Computed values

Compound & Case & Method & Remark & Net Pt growth per cycle (400 °C) [atoms/nm²] & Net Si growth per cycle (400 °C) [atoms/nm²] \\
\hline
PtSi thermal ALD (Pt(acac)2 → SiH$_{4}$) on PtSi(011) (Si-terminated, b < a < c) & doses: 10 Pa for 2 s then 100 Pa for 10 s, with 5 s purges, acac: acetylacetonate & a mean-field microkinetic model on rev-vdW-DF2 (worse than guessing on published processes) & this model missed its lab check; the model has no sink for the precursor's carbon, so any that stays limits growth; saturation is unsure, as dense layers rebuild the surface; no growth of PtSi, with solid SiO2 favoured; that may be false, as this functional puts deposition too far uphill & 0.00 & 0.00 \\